First-principles data

Formula  Symmetry  Case  Method  Remark  Result
amorphous GaZnO_x (Ga/Zn = 1/5)  -  O atom (bonded to 3 Zn; to 4 Zn without the defect; 3.64 Å from the defect) at interstitial H (charge -1; as a hydroxyl; nearest metals Zn at 2.5 Å, Zn at 2.5 Å, Zn at 2.6 Å, Zn at 2.6 Å and Zn at 2.9 Å)  r²SCAN  not checked against measurements; a learned potential made the glass; it may ionize in a larger cell; metals trap two of the electrons, and in HSE06 such forms are almost never as stable as charge +1; includes a lasting rearrangement of the glass; without the cell's charged background, about 0.2 eV higher per unit of positive charge; with the core hole its sign may differ  initial-state O 1s binding-energy shift (relative to its element's mean in the defect-free film) -0.37 eV; initial-state O 1s binding-energy shift (relative to the same atom without the defect) -0.66 eV
reaction Ir(CH2CHCH2)(CO)3(g) + 17/4 O2(g) → Ir(s) + 3 CO2(g) + 3 CO(g) + 5/2 H2O(g)  -  -  RPBE//rev-vdW-DF2  this method missed its lab check, putting depositions too far uphill  electronic reaction energy -15.78 eV; reaction free energy with each gas at 1 bar (200 °C) -17.82 eV; reaction free energy with each gas at 1 bar (300 °C) -18.24 eV; reaction free energy with each gas at 1 bar (400 °C) -18.65 eV
amorphous InGaZnO₄  -  In atom (bonded to 5 O; 3.66 Å from the defect) at interstitial H (charge -1; as H on metal; nearest metals Zn at 1.6 Å, In at 1.9 Å, Zn at 2.5 Å, Ga at 3.5 Å and Ga at 3.5 Å)  r²SCAN  such values missed their lab check, which had only other elements; a learned potential made the glass; usually not the lowest form at this charge; the sign means little, as η is near 1  quadrupole coupling C_Q of ¹¹⁵In 183 MHz; field-gradient asymmetry η 0.90
single interstitial Mo atom in a-GeS₂  -  mean of per-cell minimum-energy sites  r²SCAN  not checked against measurements; a learned potential made the glass; the guest binds to a flaw of the glass in some cells; inside a band  transition level above valence band (+4/+3) -0.87 eV; transition level above valence band (+3/+1) -0.22 eV
SiC  No. 186  Ta substituting for Si at the 30° Si-core basal Shockley partial, 4H polytype, Burgers vector 1/3⟨1-100⟩, line along ⟨11-20⟩, glide plane (0001), core structure: glide set, with its core atoms paired along the line, one defect per 12.3 Å of line  r²SCAN  not checked against measurements  transition level above the bulk valence band (+1/0, at the core) 1.76 eV; transition level above the bulk valence band (+1/0, in the bulk) 2.18 eV
single W atom adsorbed at an A-type, square-microfaceted step of Mg(0001)  -  -  transition-state theory on r2SCAN+rVV10  this method missed its lab check on barriers; the adatom is metastable, as it's lower once it enters or rearranges the surface  rate per path of hopping along the step's foot (25 °C) 28000 s⁻¹; rate per path of hopping along the step's foot (100 °C) 1.1e+06 s⁻¹; rate per path of hopping along the step's foot (250 °C) 6.7e+07 s⁻¹; rate per path of hopping along the step's foot (400 °C) 6.6e+08 s⁻¹
bare (110)-oriented Mo  -  band of the bend of OH bonded to three Mo (the lower in wavenumber of 2 such; one mode per cell) at the reacting site after the step H2O → OH* + H* (H2O dissociates at a bond to H), supercell cross-section 1.1 nm²  GGA-PBEsol  such values missed their lab check in r2SCAN+rVV10; the product may have lower forms  harmonic wavenumber 552 cm-1
Ge(GeH₃)(OH)₂-GeH₃ + F⁻ reaction in water (Ge-Ge cleavage, Ge cluster model)  -  no added explicit waters, c(etchant) = 1 mol dm⁻³, via an associative pathway  LC-ωPBE-D3(BJ)/SMD//B3LYP-D4  this method missed its lab check; the change with temperature is unreliable; with so few waters the barrier may be far off; ωB97M-V's barriers for Ge and SiGe are far above those from measured etch rates  log10 of the Eyring rate per bond in s⁻¹ (80 °C, 1 mol/L of etchant) 1.1
amorphous InGaO_x (In/Ga = 1/5)  -  Ga atom (bonded to 5 O at 1.88 to 2.05 Å), quenched, defect-free, sample ID 3  LAK on r2SCAN geometries  such values missed their lab check; a learned potential made the glass; the sign means little, as η is near 1  quadrupole coupling C_Q of ⁷¹Ga 22.5 MHz
amorphous HfO2 on amorphous InGaZn4O7  -  added Si atom (bonded to 4 O at 1.61 to 1.70 Å; 2.3 Å into the amorphous InGaZn4O7 from the interface) at Si on Zn's site with added H (charge +3; 3.7 Å into the amorphous InGaZn4O7 from the interface) in a stack  HSE06 ΔSCF  atoms' shifts narrowly missed their lab check; one small model of the interface; includes a wider rearrangement of the stack  core-level Si 2p binding energy (from the valence band maximum of amorphous InGaZn4O7, calibrated to one measured line) 100.72 eV
Ir/Os(0001) (single adatom)  -  -  r2SCAN+rVV10  this method missed its lab check on barriers  hopping diffusion barrier in the easiest direction 0.695 eV
β-Si₃N₄  -  Hf–vacancy defect pair (Hf_Si–Vac_N), charge 0, spin 1/2, on the N site with 3 Si at a mean 1.73 Å, about Cs symmetry, nucleus: Si with 3 N at 1.75 Å, 2.76 Å from the atom with the most spin  r2SCAN on HSE06 geometries  the isotropic part lacks core polarization  isotropic ²⁹Si hyperfine coupling a -351 MHz; axial ²⁹Si hyperfine coupling b (A∥ = a + 2b) -23.0 MHz
reactant complex (RC) of the protolysis BCl₃(g) + CH₃CH₂OH(g) → BCl₂OCH₂CH₃(g) + HCl(g)  -  calculated as a singlet  ωB97X-D3(BJ)  -  H-Cl distance (bond that the reaction forms) 2.59 Å; H-Cl Mayer bond order (bond that the reaction forms) 0.02
bare TiN(100)  -  ordered monolayer of the phosphonic acid C11H25O4P (R-PO(OH)2 → RPO3H* + ½ H2, R = 11-hydroxyundecyl)  BEEF-vdW on rev-vdW-DF2 geometries  this kind of calculation missed its lab check  packing density with the lowest energy per molecule (out of 3.2, 3.74 and 4.48) 4.48 molecules/nm²
amorphous In-Zn oxide (In:Zn = 5:1)  -  O atom (bonded to 4 In; 2.98 Å from the defect) at an O vacancy holding one H (charge -1; as H on metal; the missing O was bonded to 4 In; nearest metals In at 2.0 Å, In at 2.2 Å, In at 2.3 Å, In at 2.4 Å and Zn at 3.3 Å)  r²SCAN  not checked against measurements; a learned potential made the glass; it may ionize in a larger cell; metals trap two of the electrons, and in HSE06 such forms are almost never as stable as charge +1; without the cell's charged background, about 0.2 eV higher per unit of positive charge; with the core hole its sign may differ  initial-state O 1s binding-energy shift (relative to its element's mean in the defect-free film) -0.11 eV; initial-state O 1s binding-energy shift (relative to the same atom without the defect) -0.08 eV
HfO2  Pca21  C on O's site next to La on Hf's site, charge 0, spin 1/2, on the O site with 4 Hf at a mean 2.18 Å, about C1 symmetry, nucleus: Hf with 7 O at 1.99 to 2.61 Å and 1 C at 2.14 Å, 2.14 Å from the atom with the most spin  PBEsol on HSE06 geometries  the electron may be partly the host's own; the isotropic part lacks core polarization  isotropic ¹⁷⁷Hf hyperfine coupling a -14.9 MHz; axial ¹⁷⁷Hf hyperfine coupling b (A∥ = a + 2b) 1.00 MHz